Computed values

According to r2SCAN meta-GGA, Fe6PtNi2 (space group C2/m) has a magnetic moment of 2.06 μB per atom.